| crystal | case | theory | remark | result |
|---|---|---|---|---|
| Si(100)-(2×1) with H-saturated dimers (1 H on each dimer Si) | one impact of a neutral 50 eV Ar atom, polar angle 0°, aim offset 0.1 Å from the middle of the largest open gap between the top atoms, incoming line 1.91 Å from Si (1.2 Å below top) and 0.15 Å from Si (2.5 Å below top), 0 K substrate, at the moment the projectile feels the largest force | r2SCAN molecular dynamics | one trajectory, not a mean | force acting on the projectile 70.2 eV/Å; projectile distance to the closest silicon atom 1.38 Å; projectile's kinetic energy 12.32 eV |
| reconstructed variant of F-bearing amorphous Al₂O₃ | one impact of a neutral 50 eV Ar atom, normal incidence, aimed 0.1 Å from the highest atom (F), path passing 0.07 Å from F 1.3 Å above the top and 0.98 Å from Al at the top, slab at 0 K, at peak force on the projectile | r2SCAN molecular dynamics | one trajectory, not a mean; a learned potential made the glass | force acting on the projectile 48.0 eV/Å; projectile distance to the closest fluorine atom 1.30 Å; depth of the incident particle beneath the highest host atom (negative when above) -2.32 Å; projectile's kinetic energy 20.84 eV |